First-principles data

Q: What does r2SCAN give for TlMn4S8 (R-3m)?
A: The shear modulus is 16 GPa and the modulus of elasticity in tension is 39 GPa.

Task: estimate the r2SCAN result for Zr3Pd4Bi4 (No. 121).
Answer: shear modulus 39 GPa and modulus of elasticity in tension 103 GPa

Q: What does r2SCAN give for parkerite-type Rh3Bi2Se2?
A: The shear modulus is 26 GPa and the modulus of elasticity in tension is 68 GPa.

Task: estimate the r2SCAN result for La3PdSb2 (No. 62).
Answer: shear modulus 27 GPa and modulus of elasticity in tension 72 GPa

Q: What does r2SCAN+rVV10 give for La4Mg3Ni2 (No. 10)?
A: The shear modulus is 14 GPa and the modulus of elasticity in tension is 38 GPa.

Task: estimate the r2SCAN result for Sc6Al2O (P-3m1).
Answer: shear modulus 59 GPa and modulus of elasticity in tension 142 GPa

Task: estimate the r2SCAN+D4 result for CuTa2S4 (No. 62).
Answer: shear modulus 52 GPa and modulus of elasticity in tension 133 GPa

Q: What does r2SCAN+rVV10 give for NaYbSe2 (No. 166)?
A: The shear modulus is 25 GPa and the modulus of elasticity in tension is 63 GPa.